DFT (PBEsol) predicts that a (10-11)-oriented Ni6Ti7 surface [No. 166] (8.2-Å-thick slab) has a density of states within about 0.2 eV of the Fermi level of 1.450 states/eV per atom.
r2SCAN meta-GGA predicts that a (10-10)-oriented Pd6SiSb2 surface [No. 189] (6.0-Å-thick slab) has a density of states within about 0.2 eV of the Fermi level of 0.494 states/eV per atom.
DFT (PBEsol) gives a (0 0 1)-oriented PdSrP surface [No. 198] (9.5-Å-thick slab) a density of states within about 0.2 eV of the Fermi level of 0.442 states/eV per atom.
MGGAC predicts that a (100) film of BaRuIrAs2 (about 8 Å thick) has a density of states within about 0.2 eV of the Fermi level of 0.508 states/eV per atom.
DFT (PBEsol) gives Ca3Pt2In3 [P-62m] a density of states within about 0.2 eV of the Fermi level of 0.557 states/eV per atom, a shear modulus (Hill average) of 23.24 GPa, a Young's modulus (Hill average) of 61.00 GPa, an elastic constant C11 of 95.51 GPa, an elastic constant C12 of 52.62 GPa and an elastic constant C13 of 43.45 GPa.
SOGGA gives a (11-20)-oriented SnCuZr surface [No. 186] (8.8-Å-thick slab) a density of states within about 0.2 eV of the Fermi level of 0.679 states/eV per atom.
DFT (PBEsol) gives the (110) surface of Ir4Zn5 [I4/mmm] (16.9 Å film) a density of states within about 0.2 eV of the Fermi level of 0.760 states/eV per atom.
HSE06 hybrid DFT gives Co2La2Mg [No. 71] a density of states within about 0.2 eV of the Fermi level of 0.372 states/eV per atom.
rev-vdW-DF2 gives the (110) surface of NbMoGe4 [C2/m] (9.3 Å film) a density of states within about 0.2 eV of the Fermi level of 0.598 states/eV per atom.
r2SCAN meta-GGA gives a (1 1 0)-oriented Mn3MoTi2 surface [No. 123] (6.2-Å-thick slab) (remark: doubtful) a density of states within about 0.2 eV of the Fermi level of 1.020 states/eV per atom, a spin polarisation near the Fermi level of -8.07 % and a largest spin moment on one atom of 3.154 μB.
optB86b-vdW predicts that the (100) surface of Sc3SnO [P4/mbm] (6.2 Å film) has a density of states within about 0.2 eV of the Fermi level of 1.022 states/eV per atom.
DFT (PBEsol) predicts that a (0001)-oriented film of Ir2Sc4Si (thickness t ≈ 15 Å (ordered-cell indices)) has a density of states within about 0.2 eV of the Fermi level of 0.556 states/eV per atom.
r2SCAN+D3(BJ) predicts that the (110) surface of Ca3Mg4Sc [P4/mmm] (8.0 Å film) has a density of states within about 0.2 eV of the Fermi level of 1.059 states/eV per atom.
r2SCAN meta-GGA predicts that a (10-10)-oriented IrTa3Zr2 surface [No. 194] (14.3-Å-thick slab) has a density of states within about 0.2 eV of the Fermi level of 0.946 states/eV per atom.
r2SCAN meta-GGA predicts that a (1 1 0)-oriented AlMn2Si surface [No. 123] (4.1-Å-thick slab) has a density of states within about 0.2 eV of the Fermi level of 0.668 states/eV per atom, a spin polarisation near the Fermi level of -42.34 % and a largest spin moment on one atom of 3.425 μB.
HSE06 hybrid DFT gives SrZn2InGa [Imm2] a density of states within about 0.2 eV of the Fermi level of 0.295 states/eV per atom.
SCAN+rVV10 predicts that CaNiGe [P4/nmm] has a density of states within about 0.2 eV of the Fermi level of 0.687 states/eV per atom.
r2SCAN+SOC gives AgAuSb [No. 216] a density of states within about 0.2 eV of the Fermi level of 0.342 states/eV per atom and a mean Fermi velocity of 9.407 10⁵ m/s.
rev-vdW-DF2 predicts that an ultrathin sheet of WTaS4 [No. 59] (1L nanosheet) has a density of states within about 0.2 eV of the Fermi level of 0.399 states/eV per atom.
DFT (PBEsol) predicts that a (10-11)-oriented film of ZrB2 (≈13-Å-thick layer) has a density of states within about 0.2 eV of the Fermi level of 0.222 states/eV per atom.
MVS predicts that a (0 0 1)-oriented In2Au3Pd4 surface [No. 12] (8.3-Å-thick slab) (remark: doubtful) has a density of states within about 0.2 eV of the Fermi level of 0.341 states/eV per atom.
r2SCAN meta-GGA gives the (100) surface of BaPdInSn2 [I4mm] (9.7 Å film) a density of states within about 0.2 eV of the Fermi level of 0.547 states/eV per atom.
HSE06 hybrid DFT gives a (1 1 0)-oriented Zn3NbTi2 surface [No. 123] (7.9-Å-thick slab) a density of states within about 0.2 eV of the Fermi level of 0.833 states/eV per atom.
r2SCAN+rVV10+SOC predicts that ZnRuLa [No. 189] has a density of states within about 0.2 eV of the Fermi level of 0.592 states/eV per atom.